| crystal | space group | system | theory | remark | result |
|---|---|---|---|---|---|
| monoclinic In6TeSSe4 | #8 | 2D form, 1-layer-thick film | LDA | - | reciprocal of the direction-averaged inverse hole effective mass 0.293 m_0 |
| triclinic Al3In2BN6 | #1 | - | GGA-PBEsol | - | conduction-band effective mass 0.29 m_0 |
| hexagonal VMoN2 | #194 | neutral antisite vanadium on the molybdenum sublattice, pure-element reservoirs, 32-atom supercell | GGA-PBE | - | formation energy E_f -1.2 eV |
| LaCeNi5Cu5 | Amm2 | - | GGA-PBE | - | crystallographic density Dx 8.331 g/cm^3; mean NN distance 2.542 Å; a-axis length 8.149 Å; length of lattice vector b 5.014 Å; cell length c 8.687 Å; average distance from La to its 18 nearest neighbors 3.128 Å |
| Lu2YN3 | Immm | (010) surface, 7.2 Å film | GGA-PBEsol | doubtful: it includes the strain energy of another functional's geometry | E_surf 1.4 J m-2 |
| HfSiC2 | P3m1 | (11-20) surface, 8.4 Å film | HSE06@PBE | - | calculated electronic band gap 2.0 eV |
| MnP | - | film with its surfaces parallel to the (001) planes, approx. thickness 9 Å, Sb instead of the outermost P | RPBE | - | N(E) within ~0.2 eV of EF 0.644 states/eV per atom; spin polarization around the Fermi energy -30.51 %; largest local magnetic moment (spin contribution) 2.759 μB |
| orthorhombic PdGe(010) surface | - | d_slab = 3.6 Å | GGA-PBEsol | - | E_surf 1.2 J m-2 |
| orthorhombic K2ReI3Cl3 | #42 | - | SevenNet-0 (machine-learned potential) | - | highest Gamma-point phonon wavenumber of the calculated cell 286.4 cm-1 |
| monoclinic Hg3MgS3Se | #6 | - | LDA | - | atomic volume 25 A^3/atom |
| trigonal CoNiCu2Al6(11-20) surface | #156 | d_slab = 4.0 Å | r²SCAN | doubtful: it includes the strain energy of another functional's geometry | E_surf 1.7 J m-2 |
| tetragonal Pb2TeS | #123 | - | GGA-PBEsol | - | alloy formation enthalpy from the Fm-3m parent compounds PbS and PbTe 86.47 meV/atom |